Computed values

## Co6FeHf2 (C2/m)
DFT-r2SCAN results
net magnetization: 1.20 Bohr magnetons per atom

## Cu7Ir (P4/mmm)
DFT-r2SCAN results
electronic density of states near the Fermi level (within about 0.4 eV): 0.531 states/eV per atom

## BrHN2Sr4 (R-3m)
r2SCAN+D4 results
calculated largest Eg near the Fermi energy: 2.272 eV
calculated HOMO-LUMO gap: 2.272 eV

## platinum diselenide (PtSe2) (R-3m), two-dimensional structure, 5 monolayers
HSE12s results
ionization potential (IP): 5.33 eV

## (001)-oriented Fe4Mn surface (Fmmm), slab thickness = 9.9 Å
rMS-RPBEl results
electronic density of states near the Fermi level (within about 0.2 eV): 0.865 states/eV per atom
degree of spin polarisation around EF: 1.32 %
maximum local spin moment: 2.624 μB

## Ta5Sn (Cmmm), (010) surface, 20.5 Å film
DFT-PBEsol results
electronic density of states near the Fermi level (within about 0.2 eV): 0.878 states/eV per atom

## Mn3Nb2Pd (P6_3/mmc), Li on the Pd site (Li_Pd), 1 in every 6 substituted
DFT (LDA) results
remark: doubtful: the average over energy may be far from the value at the Fermi level itself, and can even change the other way
electronic density of states near the Fermi level (within about 0.4 eV): 1.009 states/eV per atom

## Hf3S4Te2 (P3m1), Zr substituting for Hf (site 2 of 3), 1 in 12
rev-vdW-DF2 results
electronic density of states near the Fermi level (within about 0.4 eV): 0.221 states/eV per atom